Computed values

When cubic PbY3C (Pm-3m) (biaxially strained by -1.6% in the (110) plane) is calculated with DFT-r2SCAN, the near-Fermi-level density of states (DOS, window half-width ≈ 0.2 eV) is 0.440 states/eV per atom, the strain energy is 7.533 meV per atom and the mean in-plane stress σ∥ (positive = tensile) is -3.206 GPa.
We ran TM on tetragonal AlNi2Cd (P4/mmm) and found that its near-Fermi-level density of states (DOS, window half-width ≈ 0.2 eV) is 0.554 states/eV per atom and its Fermi velocity averaged over the Fermi surface is 5.045 10⁵ m/s.
We ran DFT-r2SCAN on hexagonal In2Ca (P63/mmc) and found that its near-Fermi-level density of states (DOS, window half-width ≈ 0.2 eV) is 0.124 states/eV per atom.
We ran DFT-HSE06 on monoclinic Pt5Pd3Cr2 (Pm) (ISPIN = 1) and found that its near-Fermi-level density of states (DOS, window half-width ≈ 0.2 eV) is 0.675 states/eV per atom and its total energy with respect to the ferromagnetically initialized calculation is 2094 meV per Cr atom.
We ran DFT-HSE06 on tetragonal Al4Co3 (I4/mmm) and found that its near-Fermi-level density of states (DOS, window half-width ≈ 0.2 eV) is 0.117 states/eV per atom, its electron spin polarization in an energy window around EF is 14.21 % and its maximum site-projected spin moment is 1.746 μ_B.
We ran DFT-HSE06 on rhombohedral MoW4Nb2Ta (R-3m) and found that its near-Fermi-level density of states (DOS, window half-width ≈ 0.2 eV) is 0.457 states/eV per atom, its polycrystalline shear modulus in the Voigt-Reuss-Hill approximation is 94.12 GPa, its Young's modulus E in the Hill approximation is 252.8 GPa, its C11 is 374.6 GPa, its C12 is 215.9 GPa and its C13 is 205.4 GPa.
We ran DFT-HSE06 on rhombohedral GaCu2PtSc4 (R-3m) and found that its near-Fermi-level density of states (DOS, window half-width ≈ 0.2 eV) is 0.513 states/eV per atom.
We ran DFT-PBEsol on trigonal Sn2Zn2SrBa (P-3m1) (-2.4% equibiaxial strain in (0001), other strain components zero) and found that its near-Fermi-level density of states (DOS, window half-width ≈ 0.2 eV) is 0.277 states/eV per atom, its strain energy is 13.78 meV per atom and its mean in-plane stress σ∥ (positive = tensile) is -3.275 GPa.
When orthorhombic NbTi3CN2 (Imm2) (using the Hf3NbCN2 cell parameters) is calculated with MS-B86bl, the near-Fermi-level density of states (DOS, window half-width ≈ 0.2 eV) is 0.591 states/eV per atom.
We ran DFT-PBEsol on monoclinic Sn4Au2PdCo (C2/m) (biaxially strained by -1.6% in the (100) plane) and found that its near-Fermi-level density of states (DOS, window half-width ≈ 0.2 eV) is 0.530 states/eV per atom, its strain energy is 5.915 meV per atom and its mean in-plane stress σ∥ (positive = tensile) is -2.846 GPa.
When Sr2Cu2CoO2Se2 (I4/mmm) is calculated with DFT (LDA), the near-Fermi-level density of states (DOS, window half-width ≈ 0.2 eV) is 0.522 states/eV per atom, the electron spin polarization in an energy window around EF is -76.54 % and the maximum site-projected spin moment is 1.800 μ_B.
When tetragonal Rh2Sr2GeSi (P4mm) is calculated with AM05, the near-Fermi-level density of states (DOS, window half-width ≈ 0.2 eV) is 0.517 states/eV per atom.
We ran DFT-PBEsol on tetragonal InFe2Nb2 (P4/mbm) and found that its near-Fermi-level density of states (DOS, window half-width ≈ 0.2 eV) is 0.853 states/eV per atom.
When V2CoNiSi2 (P-4m2) (+1% biaxial strain in the (001) plane) is calculated with mBEEF, the near-Fermi-level density of states (DOS, window half-width ≈ 0.2 eV) is 0.496 states/eV per atom and the maximum site-projected spin moment is 0.659 μ_B.
When orthorhombic CoW (Pmma) is calculated with DFT-HSE06, the near-Fermi-level density of states (DOS, window half-width ≈ 0.2 eV) is 0.630 states/eV per atom, the Fermi velocity averaged over the Fermi surface is 5.073 10⁵ m/s, the polycrystalline shear modulus in the Voigt-Reuss-Hill approximation is 99.09 GPa, the Young's modulus E in the Hill approximation is 269.2 GPa, the νH is 0.358 and the isotropic aggregate VP is 5.309 km s⁻¹.
When cubic MgAuY2 (Fm-3m) is calculated with SCAN+rVV10, the near-Fermi-level density of states (DOS, window half-width ≈ 0.2 eV) is 0.676 states/eV per atom and the Fermi velocity averaged over the Fermi surface is 4.170 10⁵ m/s.
When cubic CdIr2Sc (Fm-3m) (using the ScIr2In cell parameters) is calculated with DFT-HSE06, the near-Fermi-level density of states (DOS, window half-width ≈ 0.2 eV) is 0.354 states/eV per atom and the Fermi velocity averaged over the Fermi surface is 8.853 10⁵ m/s.
When tetragonal Ca3Sr2Ba (P4/mmm) (biaxially strained by +2% in the (100) plane) is calculated with r2SCAN+D3(BJ), the near-Fermi-level density of states (DOS, window half-width ≈ 0.2 eV) is 1.477 states/eV per atom, the strain energy is 0.328 meV per atom and the mean in-plane stress σ∥ (positive = tensile) is 0.042 GPa.
We ran MS1 on tetragonal Ga2In3P5 (P4/mmm) and found that its near-Fermi-level density of states (DOS, window half-width ≈ 0.2 eV) is 0.328 states/eV per atom.
When CaAg2Ga3 (P6/mmm) (on the lattice of SrAg2Ga3) is calculated with DFT-r2SCAN, the near-Fermi-level density of states (DOS, window half-width ≈ 0.2 eV) is 0.275 states/eV per atom.
We ran DFT-r2SCAN on TiSi2 (Cmmm) and found that its near-Fermi-level density of states (DOS, window half-width ≈ 0.2 eV) is 0.309 states/eV per atom.
When monoclinic W2TaHfC4 (C2/m) (biaxially strained by -0.8% in the (001) plane) is calculated with DFT-PBEsol, the near-Fermi-level density of states (DOS, window half-width ≈ 0.2 eV) is 0.222 states/eV per atom, the strain energy is 3.560 meV per atom and the mean in-plane stress σ∥ (positive = tensile) is -6.136 GPa.
We ran optB88-vdW on Nb5In2Sn (I4/mmm) and found that its near-Fermi-level density of states (DOS, window half-width ≈ 0.2 eV) is 0.541 states/eV per atom.
We ran DFT-PBEsol on orthorhombic ZnCr3 (Cmmm) (using the Cr3Cu cell parameters) and found that its near-Fermi-level density of states (DOS, window half-width ≈ 0.2 eV) is 0.634 states/eV per atom and its Fermi velocity averaged over the Fermi surface is 3.804 10⁵ m/s.